Calculated properties

Formula & System & Theory & Remark & Result \\
\hline
SiO$_2$ in the amorphous state & reaction Si-O + H2 → Si-H + H-O of one molecule with one Si-O bond, a single 1.64 Å bond, picked for its low product energy, between the attacked Si (bound to 4 O) and the leaving O (bound to 2 Si, bond angle 157°) & rev-vdW-DF2 on r2SCAN+rVV10 geometries & barely checked against measurements; a learned potential made the glass; probably about 0.2 eV too low, to judge by coupled cluster on molecules & transition-state energy (relative to the free gas and the empty glass) 2.35 eV; activation barrier (from the molecule's lowest state beside the bond) 2.20 eV \\
W(110) (clean surface) & reaction [C4H4S]* + Mo(CO)6 → [C4H4S]Mo(CO)5* + CO at a full inhibitor layer of thiophene (bound by thiophene → C4H4S*; 2.7 per nm²), surface cell area 1.48 nm² & r2SCAN+rVV10 & not checked against measurements; the top may be a constrained point on the way into the layer & transition-state energy (relative to the separated reactants) 0.11 eV \\
non-crystalline HfO$_2$ with 6.7 surface OH groups per square nanometer & reaction O-H* + Hf(NMe2)4 → O-Hf(NMe2)3* + HNMe2 (Hf(NMe2)4 = tetrakis(dimethylamido)hafnium) at a full inhibitor layer of methanethiol (bound by MeSH + OH* → CH3S* + H2O; 3.3 per nm²), less one molecule per cell,, surface cell area 1.19 nm² & ωB97M-V//r2SCAN+rVV10 & not checked against measurements; one patch of a glass that a learned potential made & transition-state energy (relative to the separated reactants) -1.21 eV; activation barrier (from the adsorbed state) 0.12 eV; shift of the transition-state energy by the inhibitor (inhibited less uninhibited surface, each at its best site) 0.91 eV; reaction energy (from the separated reactants to the adsorbed products) -2.09 eV; reaction energy (from the separated reactants to the separated products) -1.91 eV \\
Ru(0001) (clean surface) & reaction Hf(NMe2)4 → Hf(NMe2)3* + NMe2* (Hf(NMe2)4 = tetrakis(dimethylamido)hafnium) at a full inhibitor layer of CF3COOH (bound by CF3COOH → C2O2F3* + ½ H2; 6.3 per nm²), less one molecule per cell,, surface cell area 1.57 nm² & r2SCAN+rVV10 & not checked against measurements; the inhibitors move aside, over an unknown barrier & transition-state energy (relative to the separated reactants) 0.80 eV; shift of the transition-state energy by the inhibitor (inhibited less uninhibited surface, each at its best site) 4.00 eV; reaction energy (from the separated reactants to the adsorbed products) -0.94 eV \\
β-Si$_3$N$_4$(0001) surface with OH and NH densities of 6.0 and 6.0 nm⁻², respectively & reaction N-H* + Hf(NO3)4 → N-Hf(NO3)3* + HNO3, surface cell area 1.50 nm² & optB88-vdW//r2SCAN+rVV10 & r2SCAN+rVV10 missed its lab check on barriers; other bonds change too; the slab has a lower form & transition-state energy (relative to the separated reactants) 0.26 eV \\